Simulation summary

1. hydroxylated β-Ga2O3(010) (5.8 terminal OH/nm², 5.8 bridging OH/nm²), surface Ga atom (bonded to 4 O, and to F of the adsorbate; 1.8 Å below the adsorbate-free surface's top heavy atom) beside intact adsorbed MoF6, coverage = 0.73/nm2: PBEsol ΔSCF on r2SCAN+rVV10 geometries (remark: its lab check passed, but had no case like this; at best metastable, as a reacted form is lower; a bond of the surface opens) core-level Ga 2p3/2 binding-energy shift (relative to the substrate's own line) 0.43 eV